Compound; Case; Method; Remark; 0/-1 transition energy above the valence-band top of single-layer WS2 [eV]
S vacancy near the interface between amorphous HfO2 and monolayer WS2, HfO2 on top; within 1L WS2, 1.5 Å away from interface no. 1; r²SCAN+rVV10; "one site in one model; the same calculation in HSE06 missed its lab check"; 1.34